Simulation summary

bixbyite In2O3 (Ia-3), Se at the O position, charge state +4, off-site Se (interstitial–vacancy-like), free-carrier scattering neglected, defect concentration 1×10²⁰ cm⁻³; r²SCAN + T-matrix and Boltzmann transport (remark: this method missed its lab check on dopants that give free carriers); avg. phonon-defect scattering rate (ΔM only, f = 0.5 THz) 0.0047 ns⁻¹; avg. phonon-defect scattering rate (ΔM only, f = 1 THz) 0.077 ns⁻¹; avg. phonon-defect scattering rate (ΔM only, f = 1.5 THz) 0.43 ns⁻¹; avg. phonon-defect scattering rate (ΔM only, f = 2 THz) 1.6 ns⁻¹; avg. phonon-defect scattering rate (ΔM only, f = 3 THz) 6.3 ns⁻¹; avg. phonon-defect scattering rate (ΔM only, f = 4 THz) 10 ns⁻¹
4H-SiC, Zn at the Si position, 4H, Si(h) site, q = -1, S = 1/2, n_def = 1×10²⁰ cm⁻³, no phonon-carrier scattering; r²SCAN + T-matrix and Boltzmann transport (remark: this method missed its lab check on dopants that give free carriers; leaves out scattering by the defect's spin or reorientation; rough, as its electronic state depends on the k-points); avg. phonon-defect scattering rate (ΔM only, f = 2 THz) 0.14 ns⁻¹; avg. phonon-defect scattering rate (ΔM only, f = 3 THz) 0.85 ns⁻¹; avg. phonon-defect scattering rate (ΔM only, f = 4 THz) 3.6 ns⁻¹; avg. phonon-defect scattering rate (ΔM only, f = 6 THz) 56 ns⁻¹; avg. phonon-defect scattering rate (ΔM only, f = 8 THz) 130 ns⁻¹; avg. phonon-defect scattering rate (ΔM only, f = 12 THz) 53 ns⁻¹